Simulation summary

r²SCAN+U+rVV10 gives Li7MgMn6Se7Br7 (space group P3) a volume of 25.4 Å³ per atom.